Computed values

Crystal	System	Theory	Remark	Result
bare W(110)	reaction HfCp2Me2 → Hf(C5H5)2Me* + Me* (HfCp2Me2 = bis(cyclopentadienyl)dimethylhafnium) at a full inhibitor layer of aniline (bound by aniline → C6H6N* + ½ H2; 2.0 per nm²), less one molecule per cell,, 1.48 nm² cell, gas at 10 Pa	transition-state theory on optB88-vdW//r2SCAN+rVV10	not checked against measurements; the product can fall back, so it assumes a further step that takes 1 s; with estimated vibrations	log10(net TOF / s⁻¹) at 150 °C, without competing reactions -8.8; log10(net TOF / s⁻¹) at 250 °C, without competing reactions -8.2; log10(net TOF / s⁻¹) at 350 °C, without competing reactions -9.5
amorphous SiO2 with 4.1 OH/nm²	reaction O-H* + Ru(EtCp)2 → O-Ru(EtCp)* + EtCpH (Ru(EtCp)2 = bis(ethylcyclopentadienyl)ruthenium) at a full inhibitor layer of acetylacetone (enol) (bound by Hacac → C5H7O2* + H*; 0.7 per nm²), 1.45 nm² supercell, gas pressure 10 Pa	transition-state theory on rev-vdW-DF2//r2SCAN+rVV10	not checked against measurements; one patch of a glass that a learned potential made; the product can fall back, so it assumes a further step that takes 1 s; the slab has a lower form; with estimated vibrations	log10(net TOF / s⁻¹) at 150 °C, without competing reactions -15.6; log10(net TOF / s⁻¹) at 250 °C, without competing reactions -14.9; log10(net TOF / s⁻¹) at 350 °C, without competing reactions -13.5
amorphous Al2O3 with 7.2 OH per nm²	reaction O-H* + GaCl3 → O-GaCl2* + HCl at a full inhibitor layer of (dimethylamino)trimethylsilane (bound by SiMe3(NMe2) + H* → SiC3H9* + C2H7N; 2.7 per nm²), 1.11 nm² cell, gas at 10 Pa	transition-state theory on optB88-vdW//r2SCAN+rVV10	not checked against measurements; one patch of a glass that a learned potential made; the slab has a lower form; with estimated vibrations	log10(net TOF / s⁻¹) at 150 °C, without competing reactions -1.1; log10(net TOF / s⁻¹) at 250 °C, without competing reactions 0.3; log10(net TOF / s⁻¹) at 350 °C, without competing reactions 0.1
amorphous Si3N4 with surface densities of 4.3 NH2 and 4.3 NH per nm²	reaction CoCp(CO)2 → CoC7H5O2* (in which the surface's Si-N bond parts; CoCp(CO)2 = dicarbonyl(cyclopentadienyl)cobalt), 1.16 nm² supercell, gas pressure 10 Pa	transition-state theory on HSE06-D3(BJ)//r2SCAN+rVV10	r2SCAN+rVV10 missed its lab check on sticking probabilities; its edge-sharing tetrahedra may be unusually reactive; one patch of a glass that a learned potential made; the product can fall back, so it assumes a further step that takes 1 s; the slab has a lower form; with estimated vibrations	log10(net TOF / s⁻¹) at 150 °C, without competing reactions -12.6; log10(net TOF / s⁻¹) at 250 °C, without competing reactions -10.6; log10(net TOF / s⁻¹) at 350 °C, without competing reactions -9.5; log10(net TOF / s⁻¹) at 450 °C, without competing reactions -9.9
amorphous HfO2 with 6.7 OH/nm²	reaction O-H* + HfCp(NMe2)3 → O-Hf(C5H5)(NMe2)2* + HNMe2 (HfCp(NMe2)3 = (cyclopentadienyl)tris(dimethylamido)hafnium) at a full inhibitor layer of isopropanol (bound by iPrOH + OH* → C3H7O* + H2O; 5.0 per nm²), less one molecule per cell,, 1.19 nm² supercell, gas pressure 10 Pa	transition-state theory on rev-vdW-DF2//r2SCAN+rVV10	not checked against measurements; from a constrained structure, not a true saddle; one patch of a glass that a learned potential made; the final products' energy is unknown; with estimated vibrations	log10(net TOF / s⁻¹) at 150 °C, without competing reactions -52.8; log10(net TOF / s⁻¹) at 250 °C, without competing reactions -44.1; log10(net TOF / s⁻¹) at 350 °C, without competing reactions -38.2
bare TiN(100) slab	reaction C2H5O* + H2 → EtOH + H* at a full inhibitor layer of ethanol (bound by EtOH → C2H5O* + ½ H2; 6.7 per nm²), 1.78 nm² supercell, gas pressure 10 Pa	transition-state theory on rev-vdW-DF2//r2SCAN+rVV10	r2SCAN+rVV10 missed its lab check on layers' densities and losses; with estimated vibrations	log10(net TOF / s⁻¹) at 150 °C, without competing reactions -16.4; log10(net TOF / s⁻¹) at 250 °C, without competing reactions -11.8; log10(net TOF / s⁻¹) at 350 °C, without competing reactions -8.7; log10(net TOF / s⁻¹) at 450 °C, without competing reactions -6.5
bare Mo(110)	reaction C4H10N* → C4H9N + H* at a full inhibitor layer of butylamine (bound by BuNH2 → C4H10N* + ½ H2; 5.9 per nm²), 1.54 nm² cell	transition-state theory on rev-vdW-DF2//r2SCAN+rVV10	r2SCAN+rVV10 missed its lab check on layers' densities and losses; a lower path may exist; the loss may only thin the layer	log10(net TOF / s⁻¹) at 150 °C, without competing reactions -3.4; log10(net TOF / s⁻¹) at 250 °C, without competing reactions 1.0; log10(net TOF / s⁻¹) at 350 °C, without competing reactions 3.9; log10(net TOF / s⁻¹) at 450 °C, without competing reactions 6.0
clean Ru(0001)	reaction CoCp2 → C10H9Co* + H* (by C-H scission; CoCp2 = bis(cyclopentadienyl)cobalt), 1.01 nm² supercell, gas pressure 10 Pa	transition-state theory on rev-vdW-DF2//r2SCAN+rVV10	this method missed its lab check on sticking probabilities; assumes that the H is carried off	log10(net TOF / s⁻¹) at 150 °C, without competing reactions 4.3; log10(net TOF / s⁻¹) at 250 °C, without competing reactions 4.2; log10(net TOF / s⁻¹) at 350 °C, without competing reactions 4.2; log10(net TOF / s⁻¹) at 450 °C, without competing reactions 4.2